Calculated properties

At the SevenNet-0 (machine-learned potential) level, CdCoF4 in No. 65 ([001], [100] shear strain component = +1.5%) shows a strain energy per atom of 0.294 meV/atom and a shearing stress of 0.445 GPa.
At the MACE-MPA-0 (machine-learned potential) level, Ag2TaAsO6 in No. 148 (remark: without LO-TO splitting) shows a highest Γ-point phonon frequency of 761 1/cm.